Computed values

| Compound | Case | Theory | Remark | Stable charge state across the Si0.75Ge0.25 band gap [e] |
|---|---|---|---|---|
| SiO2 layer on Si0.75Ge0.25(110) strained to match silicon in-plane | Si dangling bond (backed by three Si, a centre of the Pb family) with P in place of the Si near the interface, 1.0 Å into the Si0.75Ge0.25 from interface 1 | DFT-HSE06 | one site in one model; shallow levels aren't counted | 0.00 |